orthorhombic Zr3TaNi2 in Fmm2 by r2SCAN meta-GGA => unscreened plasma energy of free electrons 3.14 eV, least unscreened plasma energy over polarisations 2.98 eV, lowest plasmon 17.62 eV, plasmonic quality −ε1/ε2 at 633 nm 0.38, sunlight absorbed by an opaque piece 34 %, daylight through a 10 nm film 21 %
Rb2CeU3O12 in R-3m by r2SCAN meta-GGA => mean Bader charge (Rb) 0.93 e, mean Bader charge (Ce) 2.44 e, mean Bader charge (U) 3.03 e, mean Bader charge (O) -1.11 e